Simulation summary

Calculations on NdSBr (P4/nmm, No. 129) with HSE06 hybrid DFT yield a total magnetic moment per atom of 1.0 μB/atom.
Calculations on L12 MnPt3 (spins tetrahedral) with GGA-PBEsol yield a total magnetic moment per atom of 0.0 μB/atom. Experiment gives MnPt3 (Cu3Au type, Pm-3m) a saturation moment per atom of 1.01 μB (0 K, ordered state).
Calculations on NiAg (Pmma, No. 51) (spins alternating (010) planes) with optB88-vdW yield a total magnetic moment per atom of 0.0 μB/atom.
With GGA-PBEsol, we obtain for Ru3Ni7 (C2/m, No. 12) a total magnetic moment per atom of 0.1 μB/atom.
With rSCAN, we obtain for Rb4MoS4 (P-43m, No. 215) (+2.4% shear strain between [110] and [001]) a total magnetic moment per atom of 0.2 μB/atom.
With GGA-PBEsol, we obtain for Nb2WVO8 (Cmmm, No. 65) (remark: not the ground state) a total magnetic moment per atom of 0.2 μB/atom.
With DFT-LDA, we obtain for FeNi2Ge (Fm-3m, No. 225) a total magnetic moment per atom of 0.7 μB/atom.
With DFT-LDA, we obtain for Ba2CuF6 (I4/mmm) a total magnetic moment per atom of 0.0 μB/atom.
With DFT-LDA, we obtain for Ni9ZnSb2 (P4/mmm) a total magnetic moment per atom of 0.0 μB/atom.
Calculations on CoFe6Ni7 (P4/mmm, No. 123) with BEEF-vdW yield a total magnetic moment per atom of 1.5 μB/atom.
Calculations on MgV2O4 (I4_1/amd, No. 141) with CAM-B3LYP yield a total magnetic moment per atom of 0.0 μB/atom.
Calculations on Mn4FePtPd4 (P4mm) with GGA-PBEsol (remark: not the ground state) yield a total magnetic moment per atom of 2.0 μB/atom.